Relaxed structures from a DFT study of an N vacancy near the interface of pseudomorphic Al0.25Ga0.75N on GaN(0001)

They can include metastable forms and reference structures, such as a clean host or a free molecule. Learned potentials proposed many of the starting structures, and made any amorphous part.

A reaction's end (Al20Ga140H2N159, charge +1), relaxed in r2SCAN:
321
Lattice="12.7344 0 0 0 11.0283 0 0 0 25.7721" pbc="T T T"
H 6.999 7.715 0.081
N 6.36 1.84 0.71
N 9.536 1.823 0.666
N 12.726 1.836 0.712
N 3.184 1.853 0.668
N 1.591 4.597 0.712
N 4.797 4.638 0.718
N 7.948 4.591 0.702
N 11.139 4.588 0.711
N 0 7.349 0.67
N 9.504 7.325 0.716
N 3.223 7.353 0.718
N 1.585 10.11 0.711
N 4.762 10.103 0.703
N 7.906 10.074 0.717
N 11.115 10.093 0.712
Ga 1.594 0.928 1.341
Ga 4.759 0.936 1.343
Ga 7.949 0.915 1.346
Ga 11.132 0.912 1.34
Ga 3.193 3.697 1.343
Ga 9.557 3.653 1.342
Ga 1.606 6.435 1.343
Ga 11.149 6.427 1.344
Ga 12.724 9.183 1.341
Ga 0.002 3.674 1.353
Ga 6.356 3.673 1.358
Ga 4.893 6.508 1.37
Ga 3.167 9.187 1.357
Ga 9.526 9.176 1.359
Ga 7.988 6.354 1.457
Ga 6.305 9.241 1.455
N 1.591 0.921 3.293
N 4.768 0.918 3.295
N 7.956 0.915 3.297
N 11.136 0.917 3.293
N 3.185 3.678 3.294
N 6.366 3.672 3.306
N 9.546 3.671 3.294
N 12.732 3.677 3.301
N 1.592 6.436 3.294
N 4.778 6.436 3.329
N 11.14 6.434 3.295
N 3.179 9.192 3.305
N 9.541 9.185 3.306
N 12.728 9.187 3.293
N 7.96 6.423 3.363
N 6.357 9.196 3.363
Ga 3.177 1.843 3.941
Ga 6.361 1.833 3.945
Ga 9.55 1.833 3.943
Ga 12.731 1.837 3.936
Ga 1.591 4.597 3.937
Ga 4.772 4.594 3.948
Ga 11.141 4.593 3.94
Ga 0.001 7.352 3.94
Ga 3.179 7.353 3.946
Ga 1.583 10.112 3.938
Ga 11.141 10.109 3.938
Ga 7.957 4.566 3.973
Ga 6.356 7.346 3.985
Ga 9.566 7.357 3.966
Ga 4.747 10.121 3.972
Ga 7.968 10.117 3.967
N 3.181 1.839 5.891
N 6.364 1.836 5.894
N 9.548 1.837 5.892
N 12.731 1.837 5.888
N 1.59 4.596 5.889
N 4.774 4.594 5.898
N 7.957 4.589 5.91
N 11.139 4.595 5.89
N 3.181 7.353 5.897
N 6.367 7.353 5.92
N 9.552 7.353 5.907
N 12.732 7.351 5.89
N 1.588 10.109 5.889
N 4.768 10.112 5.91
N 7.959 10.11 5.907
N 11.139 10.108 5.889
Ga 1.588 0.919 6.531
Ga 4.77 0.924 6.542
Ga 7.957 0.922 6.541
Ga 11.142 0.918 6.532
Ga -0.001 3.675 6.53
Ga 3.18 3.676 6.534
Ga 6.361 3.672 6.545
Ga 9.554 3.672 6.541
Ga 1.589 6.432 6.534
Ga 4.769 6.431 6.543
Ga 7.961 6.43 6.547
Ga 11.145 6.43 6.538
Ga 3.174 9.189 6.542
Ga 6.364 9.194 6.547
Ga 9.553 9.192 6.546
Ga 12.731 9.19 6.531
N 1.589 0.919 8.482
N 4.773 0.92 8.489
N 7.957 0.92 8.489
N 11.141 0.918 8.482
N 3.181 3.676 8.484
N 6.365 3.675 8.494
N 9.551 3.675 8.488
N 12.733 3.676 8.483
N 1.59 6.433 8.484
N 4.772 6.432 8.491
N 7.959 6.432 8.493
N 11.142 6.432 8.487
N 3.18 9.19 8.492
N 6.365 9.192 8.493
N 9.549 9.19 8.494
N 12.732 9.19 8.482
Ga 3.18 1.839 9.123
Ga 6.365 1.836 9.13
Ga 9.551 1.837 9.125
Ga 12.733 1.837 9.121
Ga 1.591 4.596 9.123
Ga 4.771 4.595 9.128
Ga 7.959 4.594 9.129
Ga 11.142 4.595 9.126
Ga -0.001 7.352 9.122
Ga 3.18 7.35 9.127
Ga 6.365 7.352 9.126
Ga 9.551 7.35 9.129
Ga 1.587 10.111 9.125
Ga 4.773 10.111 9.128
Ga 7.957 10.111 9.13
Ga 11.144 10.11 9.126
N -0.001 1.836 11.074
N 3.182 1.839 11.072
N 6.366 1.835 11.082
N 9.55 1.838 11.073
N 1.593 4.597 11.076
N 4.771 4.597 11.08
N 7.96 4.596 11.081
N 11.14 4.596 11.078
N 3.182 7.35 11.08
N 9.55 7.35 11.081
N -0.001 7.353 11.072
N 6.366 7.352 11.076
N 1.588 10.111 11.077
N 4.776 10.111 11.08
N 7.956 10.111 11.081
N 11.144 10.111 11.078
Ga 1.591 0.92 11.714
Ga 4.771 0.92 11.717
Ga 7.96 0.92 11.717
Ga 11.141 0.92 11.715
Ga -0.001 3.676 11.703
Ga 3.181 3.675 11.716
Ga 6.366 3.677 11.707
Ga 9.55 3.674 11.716
Ga 1.589 6.434 11.716
Ga 4.775 6.434 11.717
Ga 7.956 6.434 11.718
Ga 11.144 6.434 11.716
Ga -0.001 9.188 11.715
Ga 3.181 9.191 11.706
Ga 6.365 9.188 11.718
Ga 9.55 9.191 11.706
N 0 3.676 13.649
N 1.621 0.938 13.672
N 4.742 0.937 13.675
N 7.99 0.937 13.675
N 11.112 0.937 13.672
N 3.182 3.641 13.674
N 9.55 3.641 13.675
N 6.366 3.678 13.653
N 1.56 6.451 13.674
N 4.806 6.452 13.676
N 7.927 6.452 13.677
N 11.173 6.452 13.674
N -0.001 9.155 13.673
N 3.182 9.19 13.652
N 6.366 9.155 13.677
N 9.55 9.19 13.653
Ga -0.001 1.839 14.287
Al 3.181 1.839 14.274
Ga 6.366 1.839 14.284
Al 9.552 1.838 14.273
Ga 1.59 4.595 14.287
Ga 4.774 4.596 14.288
Ga 7.959 4.596 14.288
Ga 11.144 4.595 14.285
Al 0 7.353 14.274
Ga 3.183 7.352 14.288
Al 6.367 7.353 14.277
Ga 9.551 7.352 14.288
Ga 1.59 10.111 14.286
Ga 4.774 10.109 14.288
Ga 7.958 10.109 14.288
Ga 11.143 10.11 14.285
N 3.181 1.84 16.167
N 9.553 1.837 16.166
N 0 1.875 16.244
N 6.367 1.874 16.239
N 1.559 4.578 16.244
N 4.804 4.58 16.246
N 7.929 4.578 16.247
N 11.176 4.577 16.242
N 0.001 7.354 16.168
N 3.184 7.387 16.247
N 6.367 7.353 16.174
N 9.551 7.387 16.247
N 1.62 10.094 16.242
N 4.744 10.092 16.247
N 7.988 10.092 16.246
N 11.113 10.093 16.242
Ga 1.596 0.923 16.844
Ga 4.767 0.927 16.837
Ga 7.965 0.927 16.837
Ga 11.138 0.922 16.843
Al 0.001 3.676 16.841
Ga 3.18 3.67 16.841
Al 6.365 3.675 16.833
Ga 9.555 3.668 16.837
Ga 1.584 6.436 16.842
Ga 4.781 6.438 16.847
Ga 7.953 6.438 16.846
Ga 11.152 6.435 16.839
Ga 0 9.184 16.843
Al 3.179 9.191 16.835
Ga 6.366 9.184 16.845
Al 9.554 9.192 16.833
N 0.002 3.676 18.736
N 6.364 3.672 18.726
N 3.175 9.191 18.727
N 9.556 9.194 18.724
N 1.623 0.939 18.804
N 4.739 0.947 18.795
N 7.993 0.945 18.796
N 11.112 0.937 18.803
N 3.18 3.64 18.801
N 9.559 3.635 18.795
N 11.183 6.45 18.798
N 1.558 6.451 18.802
N 4.81 6.455 18.814
N 7.927 6.452 18.814
N -0.001 9.152 18.804
N 6.366 9.154 18.814
Ga 0 1.845 19.405
Al 3.179 1.842 19.401
Ga 6.366 1.843 19.397
Al 9.555 1.838 19.399
Ga 1.585 4.593 19.405
Ga 4.779 4.585 19.39
Ga 7.957 4.575 19.378
Ga 11.151 4.592 19.401
Al 0.003 7.353 19.402
Ga 3.176 7.363 19.391
Al 6.368 7.353 19.409
Ga 9.566 7.364 19.381
Ga 1.592 10.109 19.403
Ga 4.754 10.117 19.378
Ga 7.976 10.115 19.381
Ga 11.14 10.108 19.403
N 3.177 1.845 21.295
N 9.556 1.835 21.292
N 7.931 4.545 21.334
N 0.005 7.354 21.296
N 6.373 7.355 21.334
N 9.573 7.396 21.342
N 4.716 10.11 21.334
N 8.007 10.105 21.34
N 6.365 1.872 21.361
N 12.733 1.877 21.367
N 1.56 4.58 21.369
N 4.807 4.567 21.355
N 11.178 4.577 21.365
N 3.175 7.396 21.356
N 1.618 10.093 21.365
N 11.109 10.089 21.366
Ga 4.745 6.417 21.912
Ga 8.01 6.395 21.871
Ga 6.357 9.253 21.872
Ga 1.595 0.925 21.968
Ga 4.759 0.934 21.961
Ga 7.969 0.932 21.959
Ga 11.139 0.92 21.968
Al 0.002 3.676 21.97
Ga 3.179 3.669 21.97
Al 6.367 3.67 21.959
Ga 9.561 3.659 21.962
Ga 1.583 6.438 21.971
Ga 11.162 6.435 21.963
Al 3.174 9.196 21.961
Al 9.552 9.191 21.96
Ga 12.732 9.184 21.968
N 7.969 6.401 23.826
N 6.341 9.214 23.827
N 1.627 0.944 23.928
N 4.734 0.947 23.924
N 7.99 0.943 23.924
N 11.105 0.932 23.928
N 3.194 3.65 23.931
N 9.556 3.627 23.925
N 0.005 3.676 23.865
N 6.367 3.677 23.857
N 11.186 6.45 23.927
N 1.571 6.46 23.933
N 4.819 6.461 23.907
N 12.729 9.149 23.929
N 3.179 9.193 23.858
N 9.533 9.18 23.863
Al 6.411 7.377 24.038
Al 3.18 1.849 24.54
Ga 6.361 1.844 24.526
Al 9.552 1.832 24.537
Ga 12.732 1.841 24.53
Ga 1.591 4.597 24.532
Ga 4.792 4.6 24.54
Ga 7.959 4.577 24.511
Ga 11.151 4.587 24.529
Ga 9.56 7.337 24.514
Al 0.008 7.353 24.542
Ga 3.193 7.369 24.54
Ga 1.588 10.112 24.529
Ga 4.755 10.119 24.512
Ga 7.948 10.12 24.514
Ga 11.131 10.101 24.529
H 7.535 8.021 25.363

A reaction's end (Al20Ga140H2N159, charge +1), relaxed in r2SCAN:
321
Lattice="12.7344 0 0 0 11.0283 0 0 0 25.7721" pbc="T T T"
H 6.96 6.981 0.205
N 9.544 1.806 0.661
N 12.723 1.841 0.709
N 3.169 1.877 0.665
N 6.356 1.855 0.715
N 7.986 4.541 0.684
N 1.584 4.606 0.712
N 11.146 4.586 0.703
N 4.796 4.666 0.727
N 3.112 7.38 0.709
N 9.592 7.354 0.682
N 12.721 7.362 0.657
N 1.569 10.126 0.711
N 7.903 10.063 0.726
N 11.116 10.102 0.709
N 4.713 10.174 0.71
Ga 1.585 0.938 1.34
Ga 7.95 0.923 1.342
Ga 11.136 0.91 1.34
Ga 4.74 0.977 1.348
Ga 9.574 3.632 1.334
Ga -0.001 3.672 1.349
Ga 3.173 3.696 1.346
Ga 8.089 6.35 1.286
Ga 1.538 6.441 1.345
Ga 11.168 6.426 1.334
H 5.643 7.78 1.253
Ga 12.715 9.191 1.337
Ga 6.371 3.692 1.356
Ga 4.599 6.446 1.45
Ga 3.144 9.216 1.36
Ga 9.534 9.182 1.354
Ga 6.264 9.346 1.451
N 7.919 6.453 3.221
N 1.583 0.929 3.293
N 4.758 0.937 3.3
N 7.95 0.927 3.293
N 11.13 0.924 3.293
N 3.173 3.686 3.297
N 6.354 3.685 3.301
N 9.54 3.68 3.286
N 12.725 3.682 3.299
N 1.569 6.443 3.299
N 11.126 6.437 3.287
N 3.169 9.2 3.309
N 9.534 9.197 3.299
N 12.72 9.193 3.292
N 4.735 6.43 3.358
N 6.35 9.23 3.36
Ga 6.358 1.844 3.942
Ga 9.543 1.845 3.941
Ga 12.723 1.843 3.937
Ga 3.165 1.851 3.947
Ga 1.578 4.604 3.942
Ga 7.947 4.603 3.923
Ga 11.133 4.599 3.934
Ga 6.342 7.368 3.937
Ga 9.533 7.359 3.922
Ga 12.712 7.36 3.945
Ga 1.571 10.121 3.94
Ga 11.132 10.115 3.937
Ga 4.761 4.584 3.965
Ga 3.141 7.372 3.974
Ga 4.737 10.139 3.975
Ga 7.963 10.13 3.964
N 3.172 1.846 5.895
N 6.359 1.844 5.891
N 9.541 1.845 5.888
N 12.724 1.843 5.888
N 1.582 4.602 5.891
N 4.766 4.597 5.905
N 7.95 4.607 5.872
N 11.133 4.6 5.884
N 3.166 7.362 5.911
N 6.358 7.358 5.883
N 9.533 7.354 5.872
N 12.72 7.358 5.891
N 1.578 10.116 5.89
N 4.758 10.12 5.912
N 7.953 10.118 5.903
N 11.131 10.113 5.887
Ga 1.58 0.925 6.534
Ga 4.765 0.933 6.543
Ga 7.951 0.928 6.539
Ga 11.133 0.924 6.53
Ga 3.17 3.681 6.541
Ga 6.363 3.682 6.534
Ga 9.541 3.684 6.525
Ga 12.724 3.68 6.531
Ga 1.574 6.436 6.541
Ga 4.764 6.439 6.535
Ga 7.948 6.439 6.531
Ga 11.127 6.437 6.526
Ga 3.165 9.201 6.549
Ga 6.357 9.198 6.534
Ga 9.543 9.192 6.533
Ga 12.722 9.197 6.533
N 1.584 0.923 8.483
N 4.769 0.926 8.488
N 7.952 0.924 8.485
N 11.135 0.922 8.479
N 3.176 3.68 8.487
N 6.363 3.681 8.484
N 9.543 3.681 8.476
N 12.726 3.68 8.482
N 1.582 6.436 8.487
N 4.769 6.438 8.482
N 7.951 6.437 8.478
N 11.133 6.437 8.476
N 3.174 9.196 8.495
N 6.36 9.194 8.482
N 9.544 9.191 8.482
N 12.727 9.194 8.482
Ga 3.176 1.842 9.126
Ga 6.362 1.842 9.127
Ga 9.545 1.843 9.12
Ga 12.727 1.84 9.122
Ga 1.584 4.598 9.127
Ga 4.769 4.6 9.124
Ga 7.955 4.6 9.124
Ga 11.134 4.6 9.12
Ga 3.176 7.354 9.126
Ga 6.361 7.356 9.123
Ga 9.544 7.353 9.124
Ga 12.725 7.356 9.121
Ga 1.581 10.115 9.128
Ga 4.771 10.115 9.126
Ga 7.952 10.113 9.122
Ga 11.137 10.113 9.123
N 3.18 1.84 11.073
N 6.364 1.838 11.078
N 9.548 1.841 11.069
N 12.731 1.837 11.074
N 1.59 4.598 11.077
N 4.77 4.598 11.076
N 7.958 4.599 11.075
N 11.137 4.598 11.072
N 3.18 7.351 11.077
N 6.364 7.354 11.071
N 9.547 7.351 11.075
N 12.73 7.354 11.07
N 1.585 10.113 11.078
N 4.775 10.112 11.077
N 7.953 10.112 11.074
N 11.141 10.112 11.074
Ga 1.589 0.922 11.717
Ga 4.771 0.922 11.717
Ga 7.958 0.921 11.714
Ga 11.138 0.922 11.714
Ga 3.181 3.676 11.716
Ga 6.364 3.678 11.706
Ga 9.548 3.676 11.715
Ga 12.731 3.677 11.703
Ga 1.587 6.436 11.716
Ga 4.774 6.436 11.717
Ga 7.954 6.436 11.716
Ga 11.141 6.435 11.715
Ga 3.18 9.192 11.706
Ga 6.364 9.19 11.716
Ga 9.547 9.192 11.704
Ga 12.73 9.19 11.716
N 0 3.675 13.649
N 9.55 9.19 13.649
N 1.623 0.937 13.675
N 4.744 0.936 13.675
N 7.99 0.936 13.672
N 11.112 0.937 13.672
N 3.184 3.64 13.674
N 9.55 3.64 13.672
N 6.367 3.676 13.651
N 1.561 6.451 13.673
N 4.807 6.451 13.675
N 7.928 6.451 13.674
N 11.174 6.451 13.673
N 0 9.154 13.673
N 3.184 9.19 13.651
N 6.367 9.154 13.674
Ga 0 1.838 14.288
Al 3.184 1.838 14.277
Ga 6.367 1.837 14.288
Al 9.551 1.837 14.274
Ga 1.592 4.595 14.288
Ga 4.775 4.595 14.289
Ga 7.959 4.594 14.288
Ga 11.144 4.594 14.286
Al 0.001 7.352 14.275
Ga 3.184 7.352 14.289
Al 6.368 7.352 14.277
Ga 9.551 7.352 14.288
Ga 1.592 10.109 14.289
Ga 4.775 10.108 14.29
Ga 7.959 10.109 14.288
Ga 11.143 10.109 14.287
N 3.187 1.836 16.172
N 9.554 1.833 16.168
N 0.004 1.871 16.245
N 6.37 1.87 16.245
N 1.565 4.575 16.245
N 4.809 4.576 16.246
N 7.931 4.574 16.246
N 11.178 4.574 16.242
N 0.006 7.351 16.169
N 3.188 7.386 16.247
N 6.371 7.35 16.173
N 9.555 7.386 16.245
N 1.627 10.09 16.246
N 4.748 10.089 16.248
N 7.992 10.089 16.245
N 11.116 10.089 16.243
Ga 1.601 0.92 16.847
Ga 4.772 0.92 16.847
Ga 7.968 0.92 16.844
Ga 11.141 0.92 16.844
Al 0.005 3.673 16.841
Ga 3.187 3.667 16.846
Al 6.369 3.672 16.839
Ga 9.557 3.664 16.84
Ga 1.591 6.434 16.845
Ga 4.785 6.434 16.847
Ga 7.957 6.434 16.845
Ga 11.156 6.433 16.84
Ga 0.004 9.182 16.845
Al 3.187 9.188 16.844
Ga 6.37 9.181 16.847
Al 9.555 9.19 16.838
N 0.009 3.671 18.734
N 6.369 3.668 18.732
N 3.19 9.187 18.74
N 9.557 9.192 18.73
N 1.632 0.935 18.807
N 4.747 0.933 18.809
N 7.997 0.933 18.805
N 11.117 0.933 18.803
N 3.19 3.634 18.807
N 9.562 3.628 18.798
N 1.569 6.448 18.805
N 4.816 6.449 18.81
N 7.935 6.446 18.808
N 11.189 6.446 18.797
N 0.007 9.149 18.804
N 6.373 9.148 18.81
Ga 0.007 1.84 19.404
Al 3.189 1.835 19.407
Ga 6.373 1.838 19.405
Al 9.559 1.829 19.401
Ga 1.593 4.588 19.405
Ga 4.787 4.586 19.402
Ga 7.962 4.575 19.385
Ga 11.157 4.586 19.398
Al 0.011 7.349 19.4
Al 6.375 7.347 19.403
Ga 3.191 7.355 19.405
Ga 9.569 7.359 19.384
Ga 1.603 10.104 19.406
Ga 4.775 10.103 19.406
Ga 7.972 10.103 19.402
Ga 11.145 10.103 19.402
N 3.192 1.836 21.301
N 9.559 1.822 21.294
N 7.939 4.546 21.342
N 0.017 7.349 21.292
N 6.384 7.343 21.307
N 9.582 7.392 21.341
N 0.008 1.87 21.366
N 6.374 1.868 21.369
N 1.57 4.572 21.368
N 4.818 4.572 21.369
N 11.187 4.568 21.359
N 3.197 7.386 21.372
N 1.634 10.087 21.369
N 4.752 10.085 21.374
N 7.998 10.083 21.369
N 11.119 10.084 21.364
Ga 8.004 6.406 21.888
Ga 1.605 0.92 21.967
Ga 4.775 0.921 21.968
Ga 7.972 0.916 21.968
Ga 11.147 0.914 21.964
Al 0.011 3.67 21.965
Ga 3.192 3.666 21.97
Al 6.376 3.667 21.962
Ga 9.568 3.651 21.953
Ga 1.595 6.431 21.965
Ga 4.786 6.427 21.952
Ga 11.17 6.428 21.952
Ga 0.008 9.179 21.964
Al 3.189 9.188 21.971
Ga 6.376 9.184 21.953
Al 9.562 9.185 21.96
N 8.011 6.4 23.828
N 1.634 0.941 23.928
N 4.746 0.934 23.93
N 7.993 0.921 23.936
N 11.117 0.927 23.924
N 3.201 3.645 23.935
N 9.573 3.609 23.914
N 0.015 3.67 23.861
N 6.373 3.673 23.864
N 11.206 6.44 23.912
N 1.575 6.452 23.925
N 4.839 6.458 23.947
N 0.005 9.147 23.925
N 3.188 9.19 23.869
N 9.551 9.183 23.861
N 6.373 9.121 23.951
Al 6.466 7.293 24.327
Ga 0.004 1.838 24.526
Al 3.187 1.844 24.535
Ga 6.369 1.837 24.529
Al 9.559 1.816 24.531
Ga 1.595 4.594 24.527
Ga 4.794 4.598 24.535
Ga 7.985 4.56 24.495
Ga 11.16 4.582 24.518
Ga 9.59 7.345 24.494
Al 0.014 7.35 24.529
Ga 3.189 7.362 24.528
Ga 1.594 10.111 24.528
Ga 4.767 10.106 24.53
Ga 7.964 10.091 24.534
Ga 11.143 10.1 24.525

A reaction's end (Al20Ga140H2N159, charge +1), relaxed in r2SCAN:
321
Lattice="12.7344 0 0 0 11.0283 0 0 0 25.7721" pbc="T T T"
H 6.366 6.627 0.08
N -0.001 1.843 0.711
N 3.198 1.839 0.669
N 9.534 1.839 0.669
N 6.366 1.859 0.713
N 1.593 4.596 0.711
N 11.14 4.596 0.711
N 4.78 4.651 0.716
N 7.952 4.651 0.716
N 3.188 7.364 0.703
N 9.543 7.364 0.703
N 12.733 7.358 0.664
N 1.596 10.113 0.71
N 4.8 10.076 0.718
N 7.932 10.076 0.718
N 11.136 10.113 0.71
Ga 1.598 0.928 1.34
Ga 4.786 0.908 1.343
Ga 7.946 0.908 1.343
Ga 11.134 0.928 1.34
Ga 3.184 3.673 1.344
Ga 9.548 3.673 1.344
Ga 1.575 6.435 1.342
Ga 11.156 6.435 1.342
Ga 12.733 9.194 1.341
Ga -0.001 3.676 1.353
Ga 6.366 3.696 1.359
Ga 6.366 9.052 1.37
Ga 3.185 9.205 1.356
Ga 9.547 9.205 1.356
Ga 4.7 6.452 1.456
Ga 8.032 6.452 1.456
N 1.592 0.924 3.292
N 4.774 0.918 3.294
N 7.958 0.918 3.294
N 11.139 0.924 3.292
N -0.001 3.681 3.301
N 3.185 3.676 3.295
N 6.366 3.681 3.306
N 9.546 3.676 3.295
N 1.591 6.437 3.294
N 11.141 6.438 3.294
N 3.182 9.192 3.305
N 6.366 9.186 3.329
N 9.55 9.192 3.305
N 12.733 9.191 3.294
N 4.766 6.435 3.363
N 7.966 6.435 3.363
Ga -0.001 1.841 3.936
Ga 3.183 1.836 3.94
Ga 6.366 1.834 3.94
Ga 9.549 1.836 3.94
Ga 1.591 4.597 3.94
Ga 11.141 4.597 3.94
Ga 12.733 7.357 3.942
Ga 1.588 10.116 3.938
Ga 4.774 10.112 3.947
Ga 7.958 10.112 3.947
Ga 11.144 10.116 3.938
Ga 4.772 4.578 3.966
Ga 7.96 4.578 3.966
Ga 3.16 7.368 3.971
Ga 6.366 7.364 3.984
Ga 9.572 7.368 3.971
N -0.001 1.84 5.887
N 3.183 1.839 5.89
N 6.366 1.839 5.891
N 9.549 1.839 5.89
N 1.592 4.597 5.89
N 4.774 4.592 5.907
N 7.958 4.592 5.907
N 11.141 4.597 5.89
N 3.178 7.356 5.909
N 6.366 7.351 5.92
N 9.554 7.356 5.909
N 12.733 7.353 5.891
N 1.59 10.111 5.889
N 4.773 10.11 5.897
N 7.959 10.11 5.897
N 11.142 10.111 5.889
Ga 1.589 0.92 6.53
Ga 4.774 0.92 6.535
Ga 7.958 0.92 6.535
Ga 11.143 0.92 6.53
Ga -0.001 3.676 6.531
Ga 3.178 3.674 6.538
Ga 6.366 3.672 6.546
Ga 9.554 3.674 6.538
Ga 1.586 6.432 6.54
Ga 4.771 6.432 6.547
Ga 7.962 6.432 6.547
Ga 11.145 6.432 6.54
Ga 3.18 9.197 6.542
Ga 6.366 9.196 6.543
Ga 9.552 9.197 6.542
Ga 12.733 9.193 6.532
N 1.59 0.919 8.481
N 4.774 0.92 8.485
N 7.958 0.92 8.485
N 11.141 0.919 8.481
N -0.001 3.677 8.484
N 3.181 3.676 8.487
N 6.366 3.675 8.494
N 9.551 3.676 8.487
N 1.589 6.433 8.488
N 4.772 6.433 8.493
N 7.96 6.433 8.493
N 11.142 6.433 8.488
N 3.181 9.192 8.492
N 6.366 9.192 8.491
N 9.55 9.192 8.492
N 12.733 9.191 8.483
Ga -0.001 1.837 9.121
Ga 3.182 1.837 9.122
Ga 6.366 1.836 9.128
Ga 9.55 1.837 9.122
Ga 1.591 4.595 9.126
Ga 4.772 4.595 9.129
Ga 7.96 4.595 9.129
Ga 11.142 4.595 9.126
Ga 3.181 7.352 9.128
Ga 6.366 7.353 9.126
Ga 9.551 7.352 9.128
Ga 12.733 7.354 9.124
Ga 1.588 10.111 9.124
Ga 4.775 10.112 9.127
Ga 7.957 10.112 9.127
Ga 11.144 10.111 9.124
N -0.001 1.835 11.074
N 3.183 1.837 11.072
N 6.366 1.835 11.08
N 9.55 1.837 11.072
N 1.593 4.596 11.078
N 4.772 4.596 11.081
N 7.96 4.596 11.081
N 11.139 4.596 11.078
N 3.183 7.35 11.08
N 9.55 7.35 11.08
N 6.366 7.352 11.075
N 12.733 7.352 11.073
N 1.588 10.111 11.077
N 4.777 10.11 11.079
N 7.956 10.11 11.079
N 11.144 10.111 11.077
Ga 1.591 0.92 11.714
Ga 4.772 0.919 11.716
Ga 7.96 0.919 11.716
Ga 11.141 0.92 11.714
Ga -0.001 3.675 11.703
Ga 3.182 3.674 11.716
Ga 6.366 3.676 11.706
Ga 9.55 3.673 11.716
Ga 1.589 6.434 11.716
Ga 4.776 6.434 11.717
Ga 7.956 6.434 11.717
Ga 11.143 6.434 11.716
Ga 3.182 9.191 11.705
Ga 6.366 9.188 11.717
Ga 9.55 9.19 11.705
Ga 12.733 9.189 11.715
N -0.001 3.674 13.648
N 1.621 0.936 13.672
N 4.743 0.935 13.674
N 7.989 0.935 13.674
N 11.111 0.936 13.672
N 3.182 3.639 13.674
N 9.549 3.639 13.674
N 6.366 3.676 13.653
N 1.56 6.45 13.674
N 11.172 6.45 13.674
N 4.805 6.45 13.676
N 7.927 6.45 13.676
N 3.182 9.19 13.652
N 6.366 9.153 13.676
N 9.549 9.19 13.652
N 12.733 9.154 13.672
Ga -0.001 1.837 14.286
Al 3.182 1.836 14.274
Ga 6.366 1.836 14.285
Al 9.55 1.836 14.274
Ga 1.589 4.593 14.284
Ga 4.773 4.594 14.287
Ga 7.958 4.594 14.287
Ga 11.142 4.593 14.284
Ga 3.183 7.351 14.287
Al 6.366 7.351 14.277
Ga 9.55 7.351 14.287
Al 12.733 7.352 14.272
Ga 1.59 10.109 14.285
Ga 4.775 10.108 14.288
Ga 7.957 10.108 14.288
Ga 11.142 10.109 14.285
N 3.182 1.835 16.168
N 9.551 1.835 16.168
N -0.001 1.872 16.244
N 6.366 1.871 16.241
N 1.558 4.574 16.241
N 4.804 4.577 16.246
N 7.928 4.576 16.247
N 11.174 4.575 16.241
N 3.183 7.386 16.246
N 6.366 7.351 16.174
N 9.55 7.386 16.247
N 12.733 7.353 16.165
N 1.62 10.091 16.242
N 4.745 10.09 16.246
N 7.987 10.091 16.246
N 11.112 10.091 16.242
Ga 1.595 0.921 16.843
Ga 4.768 0.923 16.841
Ga 7.964 0.923 16.841
Ga 11.137 0.921 16.843
Al -0.001 3.673 16.839
Ga 3.178 3.666 16.838
Al 6.366 3.672 16.833
Ga 9.553 3.666 16.838
Ga 1.581 6.433 16.836
Ga 4.78 6.435 16.845
Ga 7.952 6.435 16.845
Ga 11.15 6.433 16.836
Al 3.18 9.192 16.834
Ga 6.366 9.181 16.846
Al 9.551 9.192 16.834
Ga 12.733 9.182 16.841
N -0.001 3.674 18.734
N 6.366 3.667 18.725
N 3.178 9.195 18.726
N 9.553 9.195 18.726
N 1.622 0.937 18.803
N 4.74 0.939 18.802
N 7.992 0.939 18.802
N 11.11 0.937 18.803
N 3.176 3.632 18.797
N 9.555 3.632 18.797
N 1.552 6.447 18.794
N 7.925 6.45 18.814
N 11.18 6.448 18.794
N 4.807 6.451 18.814
N 6.366 9.149 18.814
N 12.733 9.15 18.801
Ga -0.001 1.843 19.404
Al 3.179 1.834 19.402
Ga 6.366 1.839 19.403
Al 9.553 1.834 19.402
Ga 1.583 4.59 19.4
Ga 4.777 4.575 19.381
Ga 7.955 4.575 19.381
Ga 11.149 4.59 19.4
Al 6.366 7.35 19.409
Ga 3.167 7.364 19.377
Ga 9.565 7.364 19.377
Al 12.733 7.351 19.398
Ga 1.592 10.107 19.402
Ga 4.761 10.109 19.391
Ga 7.971 10.109 19.391
Ga 11.14 10.107 19.402
N 3.18 1.832 21.295
N 9.553 1.832 21.295
N 4.802 4.551 21.341
N 7.93 4.551 21.341
N 6.366 7.345 21.334
N 3.156 7.401 21.334
N 9.576 7.401 21.334
N 12.733 7.353 21.291
N -0.001 1.876 21.366
N 6.366 1.871 21.368
N 1.558 4.575 21.364
N 11.175 4.575 21.364
N 1.62 10.092 21.364
N 4.733 10.095 21.355
N 7.999 10.095 21.355
N 11.112 10.092 21.364
Ga 4.716 6.407 21.87
Ga 8.016 6.406 21.87
Ga 6.366 9.225 21.911
Ga 1.593 0.921 21.968
Ga 4.765 0.926 21.97
Ga 7.968 0.925 21.97
Ga 11.139 0.921 21.968
Al -0.001 3.674 21.967
Ga 3.174 3.658 21.962
Al 6.366 3.671 21.96
Ga 9.558 3.658 21.962
Ga 1.574 6.435 21.961
Ga 11.158 6.435 21.961
Al 3.175 9.193 21.96
Al 9.557 9.193 21.96
Ga 12.733 9.183 21.965
N 4.744 6.438 23.826
N 7.988 6.438 23.826
N 1.626 0.939 23.928
N 4.744 0.928 23.932
N 7.988 0.928 23.932
N 11.106 0.939 23.928
N 3.18 3.629 23.927
N 9.552 3.629 23.927
N -0.001 3.676 23.863
N 6.366 3.687 23.863
N 1.551 6.452 23.924
N 11.18 6.452 23.924
N 6.366 9.139 23.906
N 3.183 9.191 23.858
N 9.55 9.191 23.858
N 12.733 9.151 23.925
Al 6.366 7.302 24.034
Ga -0.001 1.842 24.53
Al 3.185 1.831 24.541
Ga 6.366 1.843 24.531
Al 9.547 1.831 24.541
Ga 1.584 4.591 24.528
Ga 4.76 4.594 24.514
Ga 7.972 4.594 24.514
Ga 11.149 4.591 24.528
Ga 3.17 7.362 24.512
Ga 9.562 7.362 24.512
Al 12.733 7.355 24.535
Ga 1.592 10.11 24.528
Ga 4.769 10.094 24.54
Ga 7.963 10.094 24.54
Ga 11.14 10.11 24.528
H 6.366 6.01 25.362
